[DFT-r2SCAN] oxygen interstitial defect in amorphous In-Ga-Zn oxide of metal composition In:Ga:Zn = 2:1:3, at a site where it rests at charge 0 as a peroxide ion, with O bonded to Zn at 1.90 Å, Zn at 2.05 Å, and O bonded to Zn at 2.08 Å, Zn at 2.12 Å, In at 2.14 Å, Fermi level at the conduction band minimum, against ½O2 (remark: a learned potential made the glass; not checked against measurements, and a related check on crystals missed; one site in one model): formation energy (charge 0) = 0.72 eV, formation energy (charge -2) = -0.94 eV
[LAK ΔSCF on r2SCAN geometries] a-InGaZnO₄ cooled at a rate of 3 × 10¹² K/s, Zn atom (with a share of the trapped electrons; neighbours O at 1.97, 2.03 and 2.18 Å; nearest metal Ga at 2.44 Å; 1.89 Å from the defect) at an O vacancy holding one H (charge -1; as H on metal; the missing O was bonded to 1 In, 1 Ga and 2 Zn; nearest metals Ga at 1.7 Å, Zn at 1.9 Å, In at 2.4 Å, Zn at 2.5 Å and Ga at 3.5 Å) (remark: not checked against measurements; a learned potential made the glass; it may ionize in a larger cell; metals trap two of the electrons, and in HSE06 such forms are almost never as stable as charge +1; without the cell's charged background, about 0.2 eV higher per unit of positive charge): core-level Zn 2p binding-energy shift (relative to its element's mean in the defect-free film) = -0.48 eV
[r2SCAN-D4//ωB97X-D3(BJ)] reaction InH₂(AsH₃)(g) → InH₂(g) + AsH₃(g) (remark: not checked against measurements): bond dissociation energy at 0 K = 0.29 eV
[r2SCAN+rVV10//rev-vdW-DF2] atomic Ru adsorbed on Al-terminated RuAl(100) precovered with 9.3 Al per nm², 1.07 nm² surface supercell (remark: the same calculation in rev-vdW-DF2 missed its lab check on clean surfaces): formation energy (against Ru(s)) = -0.19 eV, change in adsorption energy from the clean surface (positive if weaker) = -2.02 eV
[LC-ωPBE-D3(BJ)/SMD//B3LYP-D4] aqueous oxidation of the Si-C bond of Si(OH)3-CH2SiH3 (a cluster model of SiC or SiCO) by HO2⁻, explicit solvation by 3 extra waters, 1 molar etchant, oxidation in more than one elementary step (remark: this method missed its lab check): Gibbs energy of the reactant complex relative to the separated reactants (25 °C) = -10.3 kJ/mol, Gibbs energy of the first transition state relative to the separated reactants (Si-O forms, 25 °C) = 37.2 kJ/mol, Gibbs energy of the intermediate relative to the separated reactants (adduct, 25 °C) = 25.4 kJ/mol, Gibbs energy of the second transition state relative to the separated reactants (C-O forms, Si-C breaks, O-O breaks and H transfer, 25 °C) = 144.7 kJ/mol, Gibbs energy of the product complex relative to the separated reactants (25 °C) = -304.8 kJ/mol
[ωB97M-V/SMD//B3LYP-D4 with no outer waters] [In(C₂H₈N₂)(OH)(H₂O)₃]²⁺(aq), octahedral, singlet, ligand bound by 2 amine N; ligand, in any protonation state: ethylenediamine: intrinsic atomic orbital charge on In = 1.59 e, intrinsic atomic orbital charge on the ethylenediamine ligand = 0.53 e, intrinsic atomic orbital charge on the hydroxide ligand = -0.61 e, mean intrinsic atomic orbital charge per water ligand = 0.16 e, intrinsic atomic orbital charge on the most positive H = 0.439 e
[scalar-relativistic Hartree-Fock] an isolated pair of neutral Sn and Ba atoms, lowest electronic state found, spin-unrestricted (remark: unlike r2SCAN's): net number of unpaired spins (0.35 Å apart) = 2, net number of unpaired spins (0.6 Å apart) = 4, net number of unpaired spins (2.4 Å apart) = 2, net number of unpaired spins (2.6 Å apart) = 4
[transition-state theory on r2SCAN+rVV10] bare W(110) surface, bis(tert-butylimido)bis(dimethylamido)molybdenum adsorbed on a full inhibitor layer of acetylacetone (enol) (bound by Hacac → C5H7O2* + ½ H2; 2.7 per nm²), less one molecule per cell,, 1.48 nm² surface unit cell (remark: not checked against measurements; the inhibitors move aside, over an unknown barrier; with estimated vibrations): log10 of the rate constant of molecular desorption in s⁻¹ (150 °C) = 12.1